When the initial uptake of MoF6 after the inhibitor aniline (100 Pa; a layer with a one-molecule gap in each cell wherever it stays) on uncovered W(110) vs. NH2/NH-terminated amorphous Si3N4 (4.3 and 4.3 per nm² respectively) (precursor gas at 10 Pa) is calculated with transition-state theory on optB88-vdW//r²SCAN+rVV10 (no better than guessing on published processes) (remark: r2SCAN+rVV10 missed its lab check on sticking probabilities; first steps on ideal surfaces, not a film's selectivity; one patch of a glass that a learned potential made; the slab has a lower form; this approach missed its lab check on selectivity; uptake on W(110) is rough), the log10 of the uptake rate ratio of W(110) to Si3N4 at 250 °C is 0.5 and the log10 of the uptake rate ratio of W(110) to Si3N4 at 400 °C is 1.8.